First-principles data

AgV2Sb3 [P-4m2]; DFT-PBEsol (remark: without LO-TO splitting); top optical phonon 246 cm-1
titanium orthosilicate (TiSiO4) [Cmmm], at 5 GPa; PW91; theoretical smallest direct gap 1.118 eV
In3 P1 Sb2 [I4/mmm], at 2 GPa; DFT-PBEsol; density of states within about 0.2 eV of the Fermi level 0.569 states/eV per atom
Ag1 In1 O1 [Cmme]; DFT-PBEsol (remark: doubtful: the average over energy may be far from the value at the Fermi level itself, and can even change the other way); density of states within about 0.4 eV of the Fermi level 0.130 states/eV per atom
Mo1 S8 W1 Zr2 [Pm], +2% biaxial strain in the (001) plane; PBE+D3(BJ); density of states within about 0.4 eV of the Fermi level 0.569 states/eV per atom; energy relative to the unstrained cell 9.564 meV/atom; mean in-plane stress, positive in tension 4.047 GPa
Co4 Fe5 Ni1 [P4/mmm]; DFT-PBEsol; theoretical band gap 0.00 eV
La1 Lu1 O6 Y2 [Pm]; WC; mean electron mass 1.16 m_e
N2 Nb1 Ru1 [P2/m]; DFT (LDA); density of states within about 0.4 eV of the Fermi level 0.410 states/eV per atom